amorphous Se-Si-Ag (25 at.% Si and 5 at.% Ag, balance Se) by r²SCAN+rVV10 (remark: a learned potential made the glass) -> density 3.925 g cm⁻³, Young's modulus 18.9 GPa, mean coordination number (MCN) 2.73, mean bond length 2.363 Å, energy of formation ΔE_f -0.270 eV per atom
amorphous aluminum titanium lanthanum oxide (Ti/(Al+Ti+La) = 0.24, La/(Al+Ti+La) = 0.12) by r²SCAN+rVV10 (remark: a learned potential made the glass) -> density 3.863 g cm⁻³, Young's modulus 125 GPa, avg. CN of cations 5.12, mean bond length 1.968 Å, energy of formation ΔE_f -3.32 eV per atom
amorphous silicon phosphorus oxide (Si0.86P0.14O2.07) by r²SCAN+rVV10 (remark: a learned potential made the glass) -> density 2.208 g cm⁻³, Young's modulus 60.3 GPa, avg. CN of cations 4.03, mean bond length 1.611 Å, energy of formation ΔE_f -2.85 eV per atom
amorphous Ge-S-Te (33 at.% S and 22 at.% Te, balance Ge) by r²SCAN+rVV10 (remark: a learned potential made the glass) -> density 4.319 g cm⁻³, Young's modulus 26.3 GPa, mean coordination number (MCN) 2.88, mean bond length 2.466 Å, energy of formation ΔE_f -0.0994 eV per atom
amorphous SiAlON (27.9 at.% Si, 8.8 at.% Al, 51.9 at.% O and 11.4 at.% N) by r²SCAN+rVV10 (remark: a learned potential made the glass) -> density 2.562 g cm⁻³, Young's modulus 107 GPa, avg. CN of cations 4.05, mean bond length 1.686 Å, energy of formation ΔE_f -2.59 eV per atom
amorphous Fe-Co-Hf-Ni (23 at.% Co, 11 at.% Hf and 11 at.% Ni, balance Fe) by r²SCAN (remark: a learned potential made the glass) -> density 9.262 g cm⁻³, mean coordination number (MCN) 12.6, mean bond length 2.620 Å, energy of formation ΔE_f 0.00549 eV per atom
amorphous tantalum lanthanum titanium oxide (La/(Ta+La+Ti) = 0.27, Ti/(Ta+La+Ti) = 0.13) by r²SCAN+rVV10 (remark: a learned potential made the glass) -> density 7.120 g cm⁻³, Young's modulus 102 GPa, avg. CN of cations 6.30, mean bond length 2.162 Å, energy of formation ΔE_f -3.29 eV per atom
amorphous AlHfBaON (34.5 at.% Al, 4.5 at.% Hf, 2.1 at.% Ba, 51.3 at.% O and 7.7 at.% N) by r²SCAN+rVV10 (remark: a learned potential made the glass) -> density 4.198 g cm⁻³, Young's modulus 157 GPa, avg. CN of cations 4.81, mean bond length 1.950 Å, energy of formation ΔE_f -3.02 eV per atom
amorphous silicon lanthanum phosphorus oxide (La/(Si+La+P) = 0.34, P/(Si+La+P) = 0.12) by r²SCAN+rVV10 (remark: a learned potential made the glass) -> density 3.860 g cm⁻³, Young's modulus 67.7 GPa, avg. CN of cations 5.12, mean bond length 2.054 Å, energy of formation ΔE_f -3.21 eV per atom
amorphous tin magnesium indium gallium oxide (Mg/(Sn+Mg+In+Ga) = 0.26, In/(Sn+Mg+In+Ga) = 0.23, Ga/(Sn+Mg+In+Ga) = 0.14) by r²SCAN+rVV10 (remark: a learned potential made the glass) -> density 5.751 g cm⁻³, Young's modulus 121 GPa, avg. CN of cations 5.38, mean bond length 2.058 Å, energy of formation ΔE_f -2.04 eV per atom
amorphous In45Sn36Zn19 oxide by r²SCAN+rVV10 (remark: a learned potential made the glass) -> density 6.569 g cm⁻³, Young's modulus 111 GPa, avg. CN of cations 5.52, mean bond length 2.104 Å, energy of formation ΔE_f -1.74 eV per atom
amorphous zirconium yttrium aluminum barium oxide (Y/(Zr+Y+Al+Ba) = 0.22, Al/(Zr+Y+Al+Ba) = 0.17, Ba/(Zr+Y+Al+Ba) = 0.16) by r²SCAN+rVV10 (remark: a learned potential made the glass) -> density 5.089 g cm⁻³, Young's modulus 107 GPa, avg. CN of cations 6.17, mean bond length 2.263 Å, energy of formation ΔE_f -3.58 eV per atom
amorphous Hf-Ti-Si-Zr-O (cation ratio Hf:Ti:Si:Zr = 55:20:17:8) by r²SCAN+rVV10 (remark: a learned potential made the glass) -> density 6.889 g cm⁻³, Young's modulus 132 GPa, avg. CN of cations 5.88, mean bond length 2.020 Å, energy of formation ΔE_f -3.50 eV per atom
amorphous Ge-Se-As (33 at.% Se and 29 at.% As, balance Ge) by r²SCAN+rVV10 (remark: a learned potential made the glass) -> density 4.748 g cm⁻³, Young's modulus 33.6 GPa, mean coordination number (MCN) 3.07, mean bond length 2.457 Å, energy of formation ΔE_f -0.0380 eV per atom
amorphous tin gallium indium aluminum oxide (Ga/(Sn+Ga+In+Al) = 0.27, In/(Sn+Ga+In+Al) = 0.18, Al/(Sn+Ga+In+Al) = 0.14) by r²SCAN+rVV10 (remark: a learned potential made the glass) -> density 5.970 g cm⁻³, Young's modulus 132 GPa, avg. CN of cations 5.33, mean bond length 2.020 Å, energy of formation ΔE_f -2.00 eV per atom
amorphous Ta76B24 by r²SCAN (remark: a learned potential made the glass) -> density 14.96 g cm⁻³, mean coordination number (MCN) 11.9, mean bond length 2.805 Å, energy of formation ΔE_f -0.104 eV per atom
amorphous zirconium yttrium oxide (Zr0.89Y0.11O1.945) by r²SCAN+rVV10 (remark: a learned potential made the glass) -> density 5.636 g cm⁻³, Young's modulus 144 GPa, avg. CN of cations 6.70, mean bond length 2.158 Å, energy of formation ΔE_f -3.70 eV per atom
amorphous SiBAlLaON (17 at.% Si, 10 at.% B, 7.5 at.% Al, 7.1 at.% La, 33.9 at.% O and 24.6 at.% N) by r²SCAN+rVV10 (remark: a learned potential made the glass) -> density 3.440 g cm⁻³, Young's modulus 103 GPa, avg. CN of cations 4.28, mean bond length 1.911 Å, energy of formation ΔE_f -2.25 eV per atom
amorphous tin gallium silicon zinc oxide (Ga/(Sn+Ga+Si+Zn) = 0.27, Si/(Sn+Ga+Si+Zn) = 0.12, Zn/(Sn+Ga+Si+Zn) = 0.1) by r²SCAN+rVV10 (remark: a learned potential made the glass) -> density 5.696 g cm⁻³, Young's modulus 122 GPa, avg. CN of cations 5.18, mean bond length 1.983 Å, energy of formation ΔE_f -1.94 eV per atom
amorphous Fe-B-Si (10 at.% B and 7 at.% Si, balance Fe) by r²SCAN (remark: a learned potential made the glass) -> density 7.274 g cm⁻³, mean coordination number (MCN) 12.5, mean bond length 2.534 Å, energy of formation ΔE_f 0.0245 eV per atom
amorphous In52Ga39Al9 oxide by r²SCAN+rVV10 (remark: a learned potential made the glass) -> density 5.983 g cm⁻³, Young's modulus 107 GPa, avg. CN of cations 5.08, mean bond length 2.032 Å, energy of formation ΔE_f -1.99 eV per atom
amorphous indium hafnium gallium tin oxide (Hf/(In+Hf+Ga+Sn) = 0.29, Ga/(In+Hf+Ga+Sn) = 0.21, Sn/(In+Hf+Ga+Sn) = 0.19) by r²SCAN+rVV10 (remark: a learned potential made the glass) -> density 7.177 g cm⁻³, Young's modulus 120 GPa, avg. CN of cations 5.66, mean bond length 2.078 Å, energy of formation ΔE_f -2.41 eV per atom
amorphous indium silicon gallium oxide (Si/(In+Si+Ga) = 0.19, Ga/(In+Si+Ga) = 0.13) by r²SCAN+rVV10 (remark: a learned potential made the glass) -> density 5.907 g cm⁻³, Young's modulus 103 GPa, avg. CN of cations 5.19, mean bond length 2.048 Å, energy of formation ΔE_f -2.06 eV per atom
amorphous hafnium titanium tantalum oxide (Ti/(Hf+Ti+Ta) = 0.33, Ta/(Hf+Ti+Ta) = 0.13) by r²SCAN+rVV10 (remark: a learned potential made the glass) -> density 7.666 g cm⁻³, Young's modulus 137 GPa, avg. CN of cations 6.22, mean bond length 2.050 Å, energy of formation ΔE_f -3.49 eV per atom
amorphous tin indium silicon oxide (In/(Sn+In+Si) = 0.31, Si/(Sn+In+Si) = 0.3) by r²SCAN+rVV10 (remark: a learned potential made the glass) -> density 5.354 g cm⁻³, Young's modulus 97.1 GPa, avg. CN of cations 5.21, mean bond length 1.996 Å, energy of formation ΔE_f -2.10 eV per atom
amorphous Sn-Si-Hf-O (cation ratio Sn:Si:Hf = 69:20:11) by r²SCAN+rVV10 (remark: a learned potential made the glass) -> density 5.846 g cm⁻³, Young's modulus 101 GPa, avg. CN of cations 5.49, mean bond length 2.005 Å, energy of formation ΔE_f -2.14 eV per atom
amorphous ITZO (Zn:Sn:In = 58:26:16) by r²SCAN+rVV10 (remark: a learned potential made the glass) -> density 6.123 g cm⁻³, Young's modulus 105 GPa, avg. CN of cations 4.87, mean bond length 2.047 Å, energy of formation ΔE_f -1.66 eV per atom
amorphous titanium tantalum lutetium oxide (Ta/(Ti+Ta+Lu) = 0.37, Lu/(Ti+Ta+Lu) = 0.07) by r²SCAN+rVV10 (remark: a learned potential made the glass) -> density 5.917 g cm⁻³, Young's modulus 96.7 GPa, avg. CN of cations 5.68, mean bond length 1.970 Å, energy of formation ΔE_f -3.21 eV per atom
amorphous hafnium titanium tantalum oxide (Ti/(Hf+Ti+Ta) = 0.25, Ta/(Hf+Ti+Ta) = 0.08) by r²SCAN+rVV10 (remark: a learned potential made the glass) -> density 8.054 g cm⁻³, Young's modulus 142 GPa, avg. CN of cations 6.12, mean bond length 2.058 Å, energy of formation ΔE_f -3.56 eV per atom
amorphous aluminum silicon hafnium oxide (Si/(Al+Si+Hf) = 0.25, Hf/(Al+Si+Hf) = 0.1) by r²SCAN+rVV10 (remark: a learned potential made the glass) -> density 3.653 g cm⁻³, Young's modulus 123 GPa, avg. CN of cations 4.53, mean bond length 1.803 Å, energy of formation ΔE_f -3.17 eV per atom
amorphous SiAlON (21.1 at.% Si, 19.5 at.% Al, 35.7 at.% O and 23.8 at.% N) by r²SCAN+rVV10 (remark: a learned potential made the glass) -> density 2.956 g cm⁻³, Young's modulus 163 GPa, avg. CN of cations 4.18, mean bond length 1.767 Å, energy of formation ΔE_f -2.24 eV per atom
amorphous IGZO (In:Zn:Ga = 47:30:23) by r²SCAN+rVV10 (remark: a learned potential made the glass) -> density 6.213 g cm⁻³, Young's modulus 103 GPa, avg. CN of cations 4.96, mean bond length 2.061 Å, energy of formation ΔE_f -1.77 eV per atom